Simulation summary

Compound	Symmetry	Method	net magnetization [μ_B/atom]
Hf2PdPt5	P-62m	r2SCAN	0.00